{"formula": "Ta3Si4Ge2", "sg": "C2", "case": "on the lattice of V3Si4Ge2", "xc": "DFT-PBEsol", "DOS near E_F (about ±0.2 eV) [states/eV per atom]": 0.359}
{"formula": "Sc3S", "sg": "Cmcm", "xc": "DFT-PBEsol", "cell volume per atom [Å^3/atom]": 19}